According to DFT (r2SCAN), a Ga atom (neighbours O at 1.80, 1.81, 1.90 and 1.96 Å; nearest metal Zn at 2.89 Å; 4.81 Å from the defect) at an O vacancy (charge +1; the missing O was bonded to 2 Ga and 1 Zn; nearest metals Ga at 1.7 Å, Zn at 2.3 Å, Ga at 3.1 Å, Ga at 3.3 Å and Ga at 3.4 Å) in amorphous Ga-Zn-O with Ga:Zn = 2:1 (remark: a learned potential made the glass; it may ionize in a larger cell; this form is never the stable one in HSE06) has a s contribution to the local spin moment in the PAW sphere of 0.003 electrons, a p-orbital spin population in the atom's PAW sphere of 0.001 electrons and a local d spin magnetization in the PAW sphere of 0.000 electrons.
According to LAK on r2SCAN geometries, a Ga atom (neighbours O at 1.78, 1.86, 1.89 and 1.95 Å; nearest metal Zn at 3.11 Å; 4.55 Å from the defect) at an O vacancy (charge +1; the missing O was bonded to 3 Ga; nearest metals Ga at 1.5 Å, Ga at 1.7 Å, Ga at 3.0 Å, Ga at 3.2 Å and Ga at 3.6 Å) in amorphous Ga-Zn-O with Ga:Zn = 5:1 (remark: a learned potential made the glass; this form is never the stable one in HSE06) has a s contribution to the local spin moment in the PAW sphere of 0.001 electrons, a p-orbital spin population in the atom's PAW sphere of 0.002 electrons and a local d spin magnetization in the PAW sphere of 0.001 electrons.
According to LAK on r2SCAN geometries, a Ga atom (neighbours O at 1.80, 1.86 and 1.87 Å; nearest metal Zn at 2.62 Å; 2.28 Å from the defect) with the most spin in its sphere at an O vacancy holding one H (charge 0; as H on metal; the missing O was bonded to 2 Ga and 2 Zn; nearest metals Zn at 2.0 Å, Zn at 2.1 Å, Ga at 2.1 Å, Ga at 2.3 Å and Zn at 3.1 Å) in amorphous In-Ga-Zn-O (In:Ga:Zn = 1:3:6) (remark: a learned potential made the glass; this form is never the stable one in HSE06) has a s contribution to the local spin moment in the PAW sphere of 0.073 electrons, a p-orbital spin population in the atom's PAW sphere of 0.102 electrons and a local d spin magnetization in the PAW sphere of 0.011 electrons.
According to LAK on r2SCAN geometries, an O atom (neighbours Ga at 1.82 Å (which has 4 O), Zn at 1.93 Å (4 O), In at 2.17 Å (4 O); 3.04 Å from the defect) at an O vacancy holding one H (charge 0; as H on metal; the missing O was bonded to 1 In and 2 Zn; nearest metals Zn at 1.7 Å, Zn at 2.0 Å, In at 2.3 Å, Zn at 3.0 Å and Zn at 3.1 Å) in amorphous In-Ga-Zn-O (In:Ga:Zn = 1:1:2) (remark: a learned potential made the glass; this form is never the stable one in HSE06) has a s contribution to the local spin moment in the PAW sphere of 0.011 electrons and a p-orbital spin population in the atom's PAW sphere of 0.106 electrons.
According to DFT (r2SCAN), an O atom (neighbours Zn at 1.93 Å (which has 5 O), In at 2.09 Å (5 O), In at 2.12 Å (4 O), Zn at 2.36 Å (4 O); 4.39 Å from the defect) at an O vacancy holding one H (charge 0; as H on metal; the missing O was bonded to 3 In; nearest metals In at 2.0 Å, In at 2.2 Å, In at 2.3 Å, Zn at 3.1 Å and In at 3.1 Å) in amorphous InGaZnO₄ (a-InGaZnO₄) (remark: a learned potential made the glass; the structure isn't a minimum in HSE06; it may ionize in a larger cell; this form is never the stable one in HSE06) has a s contribution to the local spin moment in the PAW sphere of 0.006 electrons and a p-orbital spin population in the atom's PAW sphere of 0.050 electrons.
At the HSE06 on r2SCAN geometries level, an In atom (neighbours O at 2.09, 2.14, 2.21 and 2.23 Å; H at 2.14 Å; nearest metal In at 3.17 Å; 1.76 Å from the defect) at an O vacancy with one H 3.1 Å away (charge 0; as H on metal; the missing O was bonded to 3 In and 1 Zn; the metals nearest to the vacant site are In at 1.8 Å, In at 2.2 Å, In at 2.2 Å, In at 3.4 Å and In at 3.5 Å) in amorphous In-Zn oxide (In:Zn = 2:1) (remark: a learned potential made the glass; the structure isn't a minimum in HSE06; this form is never the stable one in HSE06) shows a s contribution to the local spin moment in the PAW sphere of 0.049 electrons, a p-orbital spin population in the atom's PAW sphere of 0.042 electrons and a local d spin magnetization in the PAW sphere of 0.012 electrons.
At the LAK on r2SCAN geometries level, a Zn atom (neighbours O at 1.94, 1.94, 1.94 and 2.11 Å; nearest metal Zn at 2.86 Å; 7.27 Å from the defect) at an O vacancy holding one H (charge 0; as H on metal; the missing O was bonded to 1 Ga and 2 Zn; nearest metals Zn at 1.8 Å, Zn at 2.1 Å, Zn at 2.7 Å, Ga at 2.7 Å and Zn at 2.8 Å) in amorphous Ga-Zn-O with Ga:Zn = 1:5 (remark: a learned potential made the glass; this form is never the stable one in HSE06) shows a s contribution to the local spin moment in the PAW sphere of 0.002 electrons, a p-orbital spin population in the atom's PAW sphere of 0.003 electrons and a local d spin magnetization in the PAW sphere of 0.002 electrons.
According to DFT (r2SCAN), an In atom (neighbours O at 2.02, 2.03, 2.12, 2.15 and 2.44 Å; nearest metal In at 3.17 Å; 4.7 Å from the defect) at an O vacancy holding one H (charge 0; as H on metal; the missing O was bonded to 2 In and 2 Zn; nearest metals Zn at 1.8 Å, In at 2.1 Å, Zn at 2.5 Å, In at 2.5 Å and Zn at 3.7 Å) in amorphous In-Ga-Zn-O (In:Ga:Zn = 3:1:1) (remark: a learned potential made the glass; it may ionize in a larger cell; this form is never the stable one in HSE06) has a s contribution to the local spin moment in the PAW sphere of 0.004 electrons, a p-orbital spin population in the atom's PAW sphere of 0.003 electrons and a local d spin magnetization in the PAW sphere of 0.001 electrons.
According to HSE06 on r2SCAN geometries, a Ga atom (neighbours O at 1.81, 1.84, 1.84 and 1.88 Å; nearest metal Ga at 3.10 Å; 4.6 Å from the defect) at an O vacancy holding one H (charge 0; as H on metal; the missing O was bonded to 3 Ga; nearest metals Ga at 1.7 Å, Ga at 2.5 Å, Ga at 2.7 Å, Ga at 3.2 Å and Ga at 3.7 Å) in amorphous Ga₂O₃ (a-Ga₂O₃) (remark: a learned potential made the glass; this form is never the stable one in HSE06) has a s contribution to the local spin moment in the PAW sphere of 0.003 electrons, a p-orbital spin population in the atom's PAW sphere of 0.003 electrons and a local d spin magnetization in the PAW sphere of 0.001 electrons.
At the DFT (r2SCAN) level, an In atom (neighbours O at 2.08, 2.10, 2.10, 2.20, 2.25 and 2.26 Å; nearest metal Ga at 2.99 Å; 6.74 Å from the defect) at an O vacancy holding one H (charge 0; as H on metal; the missing O was bonded to 1 In, 2 Ga and 1 Zn; nearest metals Ga at 1.8 Å, Ga at 2.2 Å, In at 2.4 Å, Zn at 2.9 Å and Ga at 3.6 Å) in amorphous In-Ga-Zn-O (In:Ga:Zn = 2:3:1) (remark: a learned potential made the glass; it may ionize in a larger cell; this form is never the stable one in HSE06) shows a s contribution to the local spin moment in the PAW sphere of 0.006 electrons, a p-orbital spin population in the atom's PAW sphere of 0.001 electrons and a local d spin magnetization in the PAW sphere of 0.001 electrons.
According to DFT (r2SCAN), an In atom (neighbours O at 2.06, 2.25, 2.27, 2.43 and 2.48 Å; H at 2.16 Å; nearest metal Ga at 2.99 Å; 1.9 Å from the defect) with the most spin in its sphere at an O vacancy with one H 2.7 Å away (charge 0; as H on metal; the missing O was bonded to 2 In and 2 Ga; the metals nearest to the vacant site are In at 1.9 Å, Ga at 2.1 Å, In at 2.2 Å, Ga at 2.5 Å and Ga at 3.6 Å) in amorphous In-Ga oxide (In:Ga = 2:1) (remark: a learned potential made the glass; this form is never the stable one in HSE06) has a s contribution to the local spin moment in the PAW sphere of 0.100 electrons, a p-orbital spin population in the atom's PAW sphere of 0.060 electrons and a local d spin magnetization in the PAW sphere of 0.006 electrons.
According to DFT (r2SCAN), an In atom (neighbours O at 2.05, 2.07, 2.10, 2.16 and 2.18 Å; nearest metal Ga at 2.99 Å; 4.82 Å from the defect) at an O vacancy (charge +1; the missing O was bonded to 3 Ga; nearest metals Ga at 1.9 Å, Ga at 2.0 Å, Ga at 2.4 Å, Ga at 2.9 Å and In at 3.7 Å) in amorphous In-Ga oxide (In:Ga = 1:5) (remark: a learned potential made the glass; this form is never the stable one in HSE06) has a s contribution to the local spin moment in the PAW sphere of 0.002 electrons, a p-orbital spin population in the atom's PAW sphere of 0.002 electrons and a local d spin magnetization in the PAW sphere of 0.001 electrons.